compound	symmetry	case	functional	remark	result
MoReS4	P-6m2	on the lattice of MoReSe4	rev-vdW-DF2	-	mean nearest-neighbour distance 2.423 angstrom; mean distance between the sulfur site and the 3 closest atoms 2.423 angstrom
CuCl2	-	2D sheet, uniaxial strain of +2.4% in the sheet plane, transverse to the shortest primitive vector, no Poisson relaxation	r2SCAN meta-GGA	-	mean nearest-neighbour distance 2.277 angstrom; thickness d from the bottommost to the topmost atom 2.701 angstrom; minimum first-shell coordination distance d_min of Cl 2.277 angstrom; maximum first-shell Cl–neighbour separation r_max 2.277 angstrom
Mg3ZnPb2S4Se2	P1	+1.5% biaxial strain in the (001) plane, other dimensions held	HSE06 hybrid DFT	-	mean nearest-neighbour distance 2.521 angstrom; minimum first-shell coordination distance d_min of Mg 2.446 angstrom; maximum first-shell Mg–neighbour separation r_max 2.652 angstrom
InAl5As3P3	P3m1	-2.25% strain along the [11-20] axis, no transverse cell relaxation	HSE06 hybrid DFT	-	mean nearest-neighbour distance 2.396 angstrom; minimum first-shell coordination distance d_min of In 2.527 angstrom; maximum first-shell In–neighbour separation r_max 2.607 angstrom
Ru	Fm-3m	+1% equibiaxial strain in (111), other strain components zero	r2SCAN meta-GGA	-	mean nearest-neighbour distance 2.686 angstrom; minimum first-shell coordination distance d_min of Ru 2.686 angstrom; maximum first-shell Ru–neighbour separation r_max 2.703 angstrom
SnSi2	Pmna	+3% strain along the [010] axis, no transverse cell relaxation	r2SCAN meta-GGA	-	mean nearest-neighbour distance 2.473 angstrom; minimum first-shell coordination distance d_min of Sn 2.630 angstrom; maximum first-shell Sn–neighbour separation r_max 2.858 angstrom
PdPtBi2O8	P2/m	+1% equibiaxial strain in (100), other strain components zero	DFT (PBEsol)	-	mean nearest-neighbour distance 2.036 angstrom; minimum first-shell coordination distance d_min of O 1.971 angstrom; maximum first-shell O–neighbour separation r_max 2.388 angstrom
Ba3Sc4O9	R-3	-2% biaxial strain in the (0001) plane	DFT (PBEsol)	doubtful: the cell's symmetry or starting geometry may have kept it from a lower structure	mean nearest-neighbour distance 2.166 angstrom; minimum first-shell coordination distance d_min of Sc 2.038 angstrom; maximum first-shell Sc–neighbour separation r_max 2.203 angstrom
Cu12Zn3Sn	P4/mmm	keeping the Ag12Zn3Sn lattice	DFT (PBEsol)	-	mean nearest-neighbour distance 2.635 angstrom; mean distance between the copper site and the 12 closest atoms 2.863 angstrom
TiHf2NbO8	Cm	+2.4% strain along the [001] axis, no transverse cell relaxation	r2SCAN meta-GGA	-	mean nearest-neighbour distance 2.021 angstrom; minimum first-shell coordination distance d_min of Nb 2.005 angstrom; maximum first-shell Nb–neighbour separation r_max 2.087 angstrom
ZrMnPt2	I-4m2	spin spiral, turn angle 120°	DFT (PBEsol)	-	mean nearest-neighbour distance 2.765 angstrom
MgCdAgInS4	Cm	under +1.8% shear between [001] and [010]	r2SCAN meta-GGA	-	mean nearest-neighbour distance 2.458 angstrom; minimum first-shell coordination distance d_min of Mg 2.403 angstrom; maximum first-shell Mg–neighbour separation r_max 2.514 angstrom
V3Fe4	I4/mmm	+2% equibiaxial strain in (001), other strain components zero	DFT (PBEsol)	doubtful	mean nearest-neighbour distance 2.479 angstrom; minimum first-shell coordination distance d_min of Fe 2.474 angstrom; maximum first-shell Fe–neighbour separation r_max 2.935 angstrom
AuHgF5	C2/m	-	DFT (PBEsol)	doubtful	mean nearest-neighbour distance 2.030 angstrom; b-axis lattice constant 4.215 angstrom; cell parameter along the c axis 6.727 angstrom; conventional-cell β 127.2 °; mean distance between the gold site and the 6 closest atoms 2.121 angstrom
Al4CO4	Cmc21	under +2.25% shear between [010] and [100]	HSE06 hybrid DFT	-	mean nearest-neighbour distance 1.799 angstrom; minimum first-shell coordination distance d_min of Al 1.749 angstrom; maximum first-shell Al–neighbour separation r_max 1.955 angstrom
CdAsI	P21/m	keeping the CdSbI lattice	rVV10	-	mean nearest-neighbour distance 2.783 angstrom; mean distance between the arsenic site and the 4 closest atoms 2.730 angstrom
ordered Ta0.5Nb0.5S2	P-3m1	+2% equibiaxial strain in (0001), other strain components zero	r²SCAN+D3(BJ)	-	mean nearest-neighbour distance 2.487 angstrom; minimum first-shell coordination distance d_min of Ta 2.485 angstrom; maximum first-shell Ta–neighbour separation r_max 2.487 angstrom
InGa2Al3As6	P3m1	+1.6% strain along the [11-20] axis, no transverse cell relaxation	HSE06 hybrid DFT	-	mean nearest-neighbour distance 2.477 angstrom; minimum first-shell coordination distance d_min of As 2.453 angstrom; maximum first-shell As–neighbour separation r_max 2.638 angstrom
Zr2IrRu3	R-3m	+1.5% equibiaxial strain in (0001), other strain components zero	r2SCAN meta-GGA	-	mean nearest-neighbour distance 2.765 angstrom; minimum first-shell coordination distance d_min of Ru 2.609 angstrom; maximum first-shell Ru–neighbour separation r_max 2.637 angstrom
CSe2	P42/mnm	under +1.5% shear between [110] and [001]	HSE06+D3	-	mean nearest-neighbour distance 1.686 angstrom; minimum first-shell coordination distance d_min of C 1.686 angstrom; maximum first-shell C–neighbour separation r_max 1.686 angstrom
Ga5AlP2Sb4	C2	-2.4% equibiaxial strain in (001), other strain components zero	r2SCAN meta-GGA	-	mean nearest-neighbour distance 2.434 angstrom; minimum first-shell coordination distance d_min of P 2.352 angstrom; maximum first-shell P–neighbour separation r_max 2.369 angstrom
LiHg2InSe2S2	P-4	+2% equibiaxial strain in (001), other strain components zero	r2SCAN meta-GGA	-	mean nearest-neighbour distance 2.556 angstrom; minimum first-shell coordination distance d_min of In 2.510 angstrom; maximum first-shell In–neighbour separation r_max 2.613 angstrom
ordered Ta2.75Nb0.25Cr	Pm-3m	+2% strain along the [111] axis, no transverse cell relaxation	r2SCAN meta-GGA	-	mean nearest-neighbour distance 2.773 angstrom; minimum first-shell coordination distance d_min of Nb 2.771 angstrom; maximum first-shell Nb–neighbour separation r_max 2.813 angstrom
In5GaSb6	C222	+3% equibiaxial strain in (010), other strain components zero	r2SCAN meta-GGA	-	mean nearest-neighbour distance 2.828 angstrom; minimum first-shell coordination distance d_min of Sb 2.747 angstrom; maximum first-shell Sb–neighbour separation r_max 2.905 angstrom
HfZr3P4	P-3m1	+1.12% shear strain between [11-20] and [1-100]	r2SCAN meta-GGA	-	mean nearest-neighbour distance 2.607 angstrom; minimum first-shell coordination distance d_min of P 2.566 angstrom; maximum first-shell P–neighbour separation r_max 2.735 angstrom
defect chalcopyrite HgGa2Se4	I-4	+3% strain along the [001] axis, no transverse cell relaxation	r2SCAN meta-GGA	-	mean nearest-neighbour distance 2.473 angstrom; minimum first-shell coordination distance d_min of Hg 2.691 angstrom; maximum first-shell Hg–neighbour separation r_max 2.691 angstrom
Ca4Zn2N2BiSb	P4/mmm	under +1.5% shear between [001] and [110]	r2SCAN meta-GGA	-	mean nearest-neighbour distance 2.456 angstrom; minimum first-shell coordination distance d_min of Bi 3.229 angstrom; maximum first-shell Bi–neighbour separation r_max 3.557 angstrom
V4Zn4Co	I4/mmm	keeping the V4CoNi4 lattice	r2SCAN meta-GGA	-	mean nearest-neighbour distance 2.488 angstrom; mean distance between the zinc site and the 12 closest atoms 2.536 angstrom
ordered Mg0.2Hg0.8S	P3m1	-3% strain along the [1-100] axis, no transverse cell relaxation	r2SCAN meta-GGA	-	mean nearest-neighbour distance 2.511 angstrom; minimum first-shell coordination distance d_min of Mg 2.424 angstrom; maximum first-shell Mg–neighbour separation r_max 2.472 angstrom
W3Pt	Pm-3n	on the lattice of V3Pt	r2SCAN meta-GGA	-	mean nearest-neighbour distance 2.462 angstrom; mean distance between the tungsten site and the 14 closest atoms 2.780 angstrom
YRu2NiGa4	R-3m	keeping the YCo2NiGa4 lattice	r2SCAN meta-GGA	-	mean nearest-neighbour distance 2.516 angstrom; mean distance between the ruthenium site and the 10 closest atoms 2.604 angstrom
Ti3TaC3	Cmcm	+1.6% equibiaxial strain in (010), other strain components zero	r2SCAN meta-GGA	-	mean nearest-neighbour distance 2.126 angstrom; minimum first-shell coordination distance d_min of Ta 2.165 angstrom; maximum first-shell Ta–neighbour separation r_max 2.206 angstrom